Computed values

With r2SCAN+rVV10, we obtain for a top Zn atom (originally bonded to 3 O) carrying 2 HCOO (the surface has 2 H on its O atoms) on bare (101̄0) surface of wurtzite ZnO (1.34 nm² supercell) (remark: a state may be metastable) a Bader charge of the Zn atom of 1.37 e, a total Bader charge of the ligands of -1.45 e, an outward displacement of the Zn atom of 0.59 Å, a length of the Zn atom's shortest bond to the surface of 1.98 Å and a number of the Zn atom's remaining bonds to the surface of 3.
Calculations on a top Zn atom (originally bonded to 4 Cl) carrying 2 acac (the surface has 2 Cl fewer) on δ-ZnCl2(100) (1.82 nm² cell) with r2SCAN+rVV10 yield a Bader charge of the Zn atom of 1.37 e, a total Bader charge of the ligands of -1.35 e, an outward displacement of the Zn atom of 0.60 Å, a length of the Zn atom's shortest bond to the surface of 2.35 Å and a number of the Zn atom's remaining bonds to the surface of 2.
With DFT-r2SCAN, we obtain for the Zn interstitial in tetragonal GeO₂ a Bader charge of the Zn atom (defect charge +2) of 1.33 e.
With DFT-r2SCAN, we obtain for the Zn interstitial in B3 AlP (remark: this charge state isn't settled) a Bader charge of the Zn atom (defect charge +2) of 0.68 e and a Bader charge of the Zn atom (defect charge 0) of -0.17 e.
With r2SCAN+rVV10, we obtain for a top Zn atom (originally bonded to 5 F) on ZnF₂(110) facet (1.65 nm² supercell) a Bader charge of the Zn atom of 1.52 e and a length of the Zn atom's shortest bond to the surface of 1.96 Å.
With DFT-r2SCAN, we obtain for the Zn interstitial in orthorhombic ZrO₂ (Pca2₁) a Bader charge of the Zn atom (defect charge +2) of 1.22 e and a Bader charge of the Zn atom (defect charge 0) of 0.49 e.
With r2SCAN+rVV10, we obtain for the reaction Zn (adatom) + Al (top layer) → Zn (top layer) + Al (adatom) (incorporation of an adatom) on clean AlN (101̄0) (1.23 nm² supercell) a Bader charge of the Zn atom (as an adatom) of -0.03 e and a Bader charge of the Zn atom (in the top layer) of 1.08 e.
With DFT-r2SCAN, we obtain for La-site Zn in hexagonal La₂O₃ (P3̄m1) a Bader charge of the Zn atom (defect charge +1) of 1.29 e, a Bader charge of the Zn atom (defect charge -1) of 1.27 e and a Bader charge of the Zn atom (defect charge -3) of 0.13 e.